DFT results

## one Cl atom replacing one O atom in amorphous Ga-Zn oxide (Ga:Zn atomic ratio 2:1), 3-fold O site, pre-defect distances 1.83/1.84 Å to Ga and 2.02 Å to Zn
r2SCAN meta-GGA results
remark: a learned potential made the glass; not checked against measurements; one site in one model; includes a lasting rearrangement of the glass
reaction energy of filling the O vacancy (negative if favourable) (from ½Cl2, charge 0 when empty and +1 when filled, Fermi level at the conduction band minimum): -2.17 eV
reaction energy of filling the O vacancy (negative if favourable) (from ½Cl2, charge +2 when empty and +1 when filled, Fermi level at the conduction band minimum): -3.05 eV

## one Cl atom replacing one O atom in amorphous Ga-Zn oxide (Ga:Zn atomic ratio 5:1), averaged over sites
HSE06 hybrid DFT results
remark: a learned potential made the glass; not checked against measurements; the sites that gave a value needn't be typical
reaction energy of filling the O vacancy (negative if favourable) (from ½Cl2, charge +2 when empty and +1 when filled, Fermi level at the conduction band minimum): -1.66 eV

## one Cl atom replacing one O atom in amorphous In-Zn oxide (In:Zn atomic ratio 2:1), site: O, original bond lengths: O–Zn 1.96 and 2.04 Å, O–In 2.13 and 2.20 Å
r2SCAN meta-GGA results
remark: a learned potential made the glass; not checked against measurements; one site in one model
reaction energy of filling the O vacancy (negative if favourable) (from ½Cl2, charge +2 when empty and +1 when filled, Fermi level at the conduction band minimum): -1.37 eV

## amorphous InGaZnO4 (quenching rate = 270 K/ps) with one O atom replaced by F, site: O, original bond lengths: O–Zn 1.87 and 1.98 Å, O–In 2.08 and 2.22 Å
HISS results
remark: a learned potential made the glass; not checked against measurements; one site in one model
reaction energy of filling the O vacancy (negative if favourable) (from ½F2, charge 0 when empty and +1 when filled, Fermi level at the conduction band minimum): -5.05 eV
reaction energy of filling the O vacancy (negative if favourable) (from ½F2, charge +2 when empty and +1 when filled, Fermi level at the conduction band minimum): -6.53 eV

## one N atom replacing one O atom in amorphous In-Ga oxide (In:Ga atomic ratio 1:5), averaged over sites
HSE06 (relaxed in HSE06) results
remark: a learned potential made the glass; not checked against measurements, and a related check on crystals missed; the sites that gave a value needn't be typical
reaction energy of filling the O vacancy (negative if favourable) (from ½N2, charge +2 when empty and -1 when filled, Fermi level at the conduction band minimum): -1.45 eV